Computed values

single-layer MoS<sub>2</sub>, one impact of a neutral 25 eV H atom, incident along the normal, on a line that passes 1.44 Å from S at the top and 1.89 Å from S at the top, slab at 0 K; RPBE molecular dynamics (remark: not checked against measurements; one trajectory, not a mean); greatest recoil energy of any of the slab's atoms: 0.01 eV